DFT results

Within r2SCAN+rVV10, In_4 cluster on the clean Ti-terminated TiN(111) surface (unreacted on the surface) (remark: this method missed its lab check; a larger cell may hold a lower, longer shape; the slab's magnetism may be an artefact) is found to have an energy of the heaped or upright form less the flat-lying form of 1.04 eV.

a 6-atom Ti cluster on α-cristobalite SiO2(101) with 4.9 F per nm² (unreacted with the surface) was studied in r2SCAN+rVV10 (remark: this method missed its lab check; may include a change of the surface itself; an atom lies within the surface; rests on an intact structure that is metastable against reacting with the surface; the flat form isn't level), where its energy of the heaped or upright form less the flat-lying form equals -2.11 eV.